Cs4La3PuS8 (space group R-3m) | r2SCAN+rVV10 shifted to the HSE06 gap | long-wavelength limit of the optical refractive index n∞: 2.08 | electronic contribution to the dielectric constant: 4.31 | refractive index at 589 nm: 2.15 | Δn (long-wavelength limit): 0.089 | refractive-index anisotropy at 589 nm: 0.113 | optical absorption edge at 1 μm⁻¹ (direct transitions only): 2.80 eV
β-K2SO4-type Cs2SeO4 (space group Pnma) | r2SCAN shifted to the HSE06 gap | long-wavelength limit of the optical refractive index n∞: 1.64 | electronic contribution to the dielectric constant: 2.68 | refractive index at 589 nm: 1.65 | Δn (long-wavelength limit): 0.007 | refractive-index anisotropy at 589 nm: 0.008 | reciprocal dispersive power: 58 [measured: refractive index = 1.595]
Na4Y3CrS8 (space group R-3m) | r2SCAN shifted to the HSE06 gap | long-wavelength limit of the optical refractive index n∞: 2.29 | electronic contribution to the dielectric constant: 5.23 | refractive index at 589 nm: 2.45 | Δn (long-wavelength limit): 0.138 | refractive-index anisotropy at 589 nm: 0.194 | optical absorption edge at 1 μm⁻¹ (direct transitions only): 2.64 eV
C7H6Cl4N2O2 (space group Cc) | r2SCAN+rVV10 shifted to the HSE06 gap | long-wavelength limit of the optical refractive index n∞: 1.75 | electronic contribution to the dielectric constant: 3.07 | refractive index at 589 nm: 1.79 | Δn (long-wavelength limit): 0.264 | refractive-index anisotropy at 589 nm: 0.304 | reciprocal dispersive power: 23
paracelsian-type Ga2O8Si2Sr | r2SCAN shifted to the HSE06 gap | long-wavelength limit of the optical refractive index n∞: 1.61 | electronic contribution to the dielectric constant: 2.59 | refractive index at 589 nm: 1.62 | Δn (long-wavelength limit): 0.009 | refractive-index anisotropy at 589 nm: 0.010 | reciprocal dispersive power: 66
CaCl9K3Mn2 (space group P-3m1) | r2SCAN+U+rVV10 shifted to the HSE06 gap | long-wavelength limit of the optical refractive index n∞: 1.68 | electronic contribution to the dielectric constant: 2.83 | refractive index at 589 nm: 1.71 | Δn (long-wavelength limit): 0.001 | refractive-index anisotropy at 589 nm: 0.001 | reciprocal dispersive power: 42
KO3S2 (space group Cc) | r2SCAN shifted to the HSE06 gap | long-wavelength limit of the optical refractive index n∞: 1.71 | electronic contribution to the dielectric constant: 2.92 | refractive index at 589 nm: 1.74 | Δn (long-wavelength limit): 0.053 | refractive-index anisotropy at 589 nm: 0.057 | reciprocal dispersive power: 34 [measured: refractive index = 1.6435 (at 589 nm, greatest principal value, 298 K)]
Cs4Pm3S8Tm (space group R-3m) | r2SCAN+rVV10 shifted to the HSE06 gap | long-wavelength limit of the optical refractive index n∞: 2.18 | electronic contribution to the dielectric constant: 4.77 | refractive index at 589 nm: 2.29 | Δn (long-wavelength limit): 0.069 | refractive-index anisotropy at 589 nm: 0.088 | reciprocal dispersive power: 14